1. ZrNbTe<sub>4</sub> (space group P-3m1, trigonal), neutral H<sub>i</sub> defect, 24-atom host supercell: HSE06+D3(BJ) electronic DOS in a window of about ±0.4 eV centered on the Fermi energy 0.332 states/eV per atom
2. Pd<sub>5</sub>ZnP (space group P4/mmm, tetragonal), S<sub>P</sub> defect, site fraction 1/4: HSE06 electronic DOS in a window of about ±0.4 eV centered on the Fermi energy 0.218 states/eV per atom
3. AgGaP2Se5S (space group P1): MACE-MPA-0+D3(BJ) (machine-learned potential) heat of formation -0.26 eV/atom
4. Au<sub>6</sub>Sn<sub>2</sub>BiSb<sub>3</sub> (space group Amm2, orthorhombic): r²SCAN+SOC (remark: doubtful: it includes the strain energy of another functional's geometry) mixing energy relative to Au<sub>3</sub>SnSb<sub>2</sub> and Au<sub>3</sub>SnBi<sub>2</sub> in the I4/mmm structure 2.172 meV/atom
5. ordered Sr<sub>0.5</sub>Ca<sub>0.5</sub>AuSn(11-20) (space group P-3m1, trigonal), 9.6 Å slab: HSE06 calculated band gap 0.00 eV
6. CsInVCl<sub>6</sub>(11-20) (space group P312, trigonal), 6.5 Å slab: PBEsol (remark: not the ground state) magnetization M 0.33 μB per atom
7. IrAgCu<sub>2</sub>Al<sub>4</sub> (space group P3m1, trigonal), neutral Al<sub>Cu</sub> defect (13-fold site), 32-atom host supercell: PBEsol electronic DOS in a window of about ±0.4 eV centered on the Fermi energy 0.239 states/eV per atom
8. ordered Rb<sub>0.5</sub>K<sub>0.5</sub>PtO<sub>2</sub>(010) (space group Amm2, orthorhombic), 4.7 Å slab: r2SCAN electronic DOS in a window of about ±0.2 eV centered on the Fermi energy 0.508 states/eV per atom
9. CsRbH2 (space group P4/mmm), Ba substituting for Cs, 1 in 8: PBEsol substitutional energy 0.58 eV
10. CaIn<sub>2</sub>Ge<sub>2</sub> (space group P-3m1, trigonal), La<sub>Ca</sub> defect, site fraction 1/6: PET-OMat-S (machine-learned potential) substitutional energy -0.60 eV
11. Ag<sub>5</sub>InF<sub>8</sub> (space group C2/m, monoclinic), neutral V<sub>F</sub> defect (site 1 of 3), vs. pure elements, 28 atoms/cell: AM05 formation energy E<sub>f</sub> 3.46 eV
12. RhAl<sub>3</sub> (space group P4<sub>2</sub>/mnm, tetragonal), Fe<sub>Rh</sub> defect, site fraction 1/8: r2SCAN unit-cell edge length a 6.468 Å, lattice parameter c 6.392 Å, average nearest-neighbor distance at the 9-coordinate dopant site 2.435 Å, lattice volume change on a per-atom basis -1.043 %
13. AuCu<sub>2</sub>GeTe<sub>4</sub> (space group I-42m, tetragonal), neutral Ge<sub>i</sub> defect, 32-atom host supercell: r²SCAN+SOC electronic DOS in a window of about ±0.4 eV centered on the Fermi energy 0.294 states/eV per atom
14. Sc8As3PSe4 (space group R-3m): r2SCAN cell volume per atom 20.3 Å^3/atom
15. hexagonal UPt<sub>3</sub>: LDA calculated band gap 0.00 eV; vs measured: band gap = 0 eV (a metal, no gap)
16. Fe<sub>2</sub>Co<sub>3</sub>, (0001)-cut slab, ~10 Å thick ({111} of the parent cubic lattice), outermost Fe replaced by Ni: PBEsol electronic DOS in a window of about ±0.2 eV centered on the Fermi energy 1.158 states/eV per atom, spin polarisation near the Fermi level -72.87 %, largest atomic spin magnetic moment 1.756 Bohr magnetons
17. Ge<sub>7</sub>S<sub>3</sub>Se<sub>2</sub>Te<sub>2</sub> (space group Cm, monoclinic), neutral Se<sub>Te</sub> defect (site 2 of 2), vs. pure elements, 42 atoms/cell: PBEsol formation energy E<sub>f</sub> -0.42 eV
18. ZrCo<sub>6</sub>Si<sub>6</sub>(10-11) (space group P6/mmm, hexagonal), 7.3 Å slab: MACE-MPA-0 (machine-learned potential) surface energy γ 2.02 J/m²
19. ordered LaPtSi<sub>1.5</sub>Ge<sub>0.5</sub> (space group Amm2, orthorhombic): PET-MAD-S 1.6 (machine-learned potential) heat of formation -1.09 eV/atom
20. ordered Hf<sub>0.5</sub>Zr<sub>1.5</sub>N(010) (space group Amm2, orthorhombic), 15.2 Å slab: LDA work function φ 2.84 eV
21. ordered ZnSiP<sub>0.5</sub>As<sub>1.5</sub> (space group C2, monoclinic), Sn<sub>Si</sub> defect, site fraction 1/12: LDA calculated largest gap near E<sub>F</sub> 1.079 eV, calculated HOMO-LUMO gap 1.079 eV
22. Cd<sub>2</sub>HgS<sub>3</sub>(11-20) (space group P3m1, trigonal), 4.1 Å slab: PBEsol+D3(BJ) ionisation energy 5.69 eV
23. KTlS(100) (space group P2<sub>1</sub>/m, monoclinic), 5.6 Å slab: HSE06 surface energy γ 0.16 J/m²
24. CrIr<sub>3</sub>(111) (space group Pm-3m, cubic), 8.7 Å slab: mBEEF magnetization M 0.44 μB per atom
25. Mg<sub>4</sub>Bi<sub>2</sub>N(100) (space group I4/mmm, tetragonal), 10.9 Å slab: r2SCAN average nearest-neighbor distance ⟨d<sub>NN</sub>⟩ 2.390 Å, film thickness (nucleus to nucleus) 9.137 Å, closest atom–atom distance 2.117 Å
26. ReNb3Se8, neutral selenium monovacancy (V_Se) (site 2 of 4) in a sheet, 36-atom cell: PBEsol (remark: doubtful: the result may have an error that comes from the set-up or the analysis) work function φ 5.30 eV
27. Pt<sub>4</sub>Ag(110) (space group I4/m, tetragonal), 13.3 Å slab: PBEsol surface energy γ 2.43 J/m²
28. Y<sub>4</sub>SnN<sub>2</sub>S (space group P-6m2, hexagonal), neutral V<sub>Y</sub> defect (site 1 of 2), 32-atom host supercell: mBEEF electronic DOS in a window of about ±0.4 eV centered on the Fermi energy 0.313 states/eV per atom
29. La<sub>4</sub>GaSn<sub>3</sub> (space group Pmm2, orthorhombic), Pb<sub>Ga</sub> defect, site fraction 1/4: LDA electronic DOS in a window of about ±0.4 eV centered on the Fermi energy 0.795 states/eV per atom
30. Y<sub>3</sub>Co(001) (space group Pnma, orthorhombic), 15.4 Å slab: HSE06 electronic DOS in a window of about ±0.2 eV centered on the Fermi energy 0.883 states/eV per atom
31. Ag2SnSe3, (010) film, about 13 Å thick ({110} on the underlying cubic axes): PBEsol work function φ 4.97 eV
32. Ba3CuIn (space group C2/m), neutral Cu vacancy, 30-atom cell: HSE06 electronic DOS in a window of about ±0.4 eV centered on the Fermi energy 0.855 states/eV per atom